First-principles data

the reaction 2 MoOCl4(g) + 7 SiH2I2(g) → MoSi2(s) + MoO2Cl2(g) + 3/2 SiCl4(g) + 7/2 SiI4(g) + 7 H2(g) was studied in ωB97M-V with measured sublimation enthalpies and rev-vdW-DF2's formation energy of the solid (remark: this method missed its lab check), where its reaction enthalpy at 298 K equals -7.66 eV.
Within ωB97M(2) with measured sublimation enthalpies and rev-vdW-DF2's formation energy of the solid, the reaction WCl6(g) + 2 SiCl4(g) + 7 H2(g) → WSi2(s) + 14 HCl(g) (remark: the same calculation in ωB97M-V missed its lab check) is found to have a reaction enthalpy at 298 K of 5.19 eV.
the reaction MoO2I2(g) + H2O(g) → Mo(s) + 3/2 O2(g) + 2 HI(g) was studied in ωB97M(2) with measured sublimation enthalpies (remark: the same calculation in ωB97M-V missed its lab check), where its reaction enthalpy at 298 K equals 7.37 eV.
the reaction Nb(N(CH3)2)5(g) + 2 SiH4(g) → NbSi2(s) + 5 CH3NCH2(g) + 13/2 H2(g) was studied in ωB97M(2) with measured sublimation enthalpies and rev-vdW-DF2's formation energy of the solid (remark: the same calculation in ωB97M-V missed its lab check), where its reaction enthalpy at 298 K equals 3.55 eV.
Within ωB97M-V with measured sublimation enthalpies and rev-vdW-DF2's formation energy of the solid, the reaction Rh(acac)(CO)2(g) + 1/2 [Al(N(CH3)2)3]2(g) → RhAl(s) + CH3CCC(CH3)O(g) + 1/2 HN(CH3)2(g) + 5/2 CH3NCH2(g) + 2 CO(g) + 1/2 H2(g) + H2O(g) (acac: acetylacetonate) (remark: this method missed its lab check) is found to have a reaction enthalpy at 298 K of 4.53 eV.
the reaction Co(iPr-dad)2(g) + 2/3 Si3H8(g) → CoSi2(s) + 8/3 CH3CCH(g) + 2 CH3CN(g) + C2H4(g) + 2 HCN(g) + 22/3 H2(g) (iPr-dad: 1,4-diisopropyl-1,4-diazabutadiene) was studied in ωB97M(2) with measured sublimation enthalpies and rev-vdW-DF2's formation energy of the solid (remark: the same calculation in ωB97M-V missed its lab check), where its reaction enthalpy at 298 K equals 8.39 eV.
Within ωB97M-V with measured sublimation enthalpies and rev-vdW-DF2's formation energy of the solid, the reaction ScCp3(g) + 3 Al(CH3)3(g) → Al3Sc(s) + 24/5 CpH(g) + 33/5 H2(g) (remark: this method missed its lab check) is found to have a reaction enthalpy at 298 K of 6.39 eV.
the reaction Ir(acac)(CO)2(g) → Ir(s) + C2H4(g) + 1/2 C2H2(g) + 4 CO(g) + H2(g) (acac: acetylacetonate) was studied in CCSD(T) with measured sublimation enthalpies, where its reaction enthalpy at 298 K equals 4.11 eV.
Within ωB97M-V with measured sublimation enthalpies, RuO₄ (g) + 4 HCOOH (g) = Ru (s) + 4 CO₂ (g) + 4 H₂O (g) (remark: this method missed its lab check) is found to have a reaction enthalpy at 298 K of -10.05 eV.
Within ωB97M(2) with measured sublimation enthalpies and rev-vdW-DF2's formation energy of the solid, the reaction 3 IrCp(CO)2(g) + 5 SiH3N(CH3)2(g) → Ir3Si5(s) + 4 CpH(g) + 5 HCN(g) + 6 CO(g) + 31/2 H2(g) (remark: the same calculation in ωB97M-V missed its lab check) is found to have a reaction enthalpy at 298 K of 10.31 eV.
the reaction 1/2 [RhCl(CO)2]2(g) + 1/3 H2(g) → Rh(s) + 2 CO(g) + 2/3 HCl(g) + 1/3 Cl(g) was studied in ωB97M-V with measured sublimation enthalpies (remark: this method missed its lab check), where its reaction enthalpy at 298 K equals 1.28 eV.
the reaction 5/2 [AlCl3]2(g) + TiF4(g) + 13/2 H2(g) → Al3Ti(s) + 2 AlClF2(g) + 13 HCl(g) was studied in ωB97M(2) with measured sublimation enthalpies and rev-vdW-DF2's formation energy of the solid (remark: the same calculation in ωB97M-V missed its lab check), where its reaction enthalpy at 298 K equals 15.19 eV.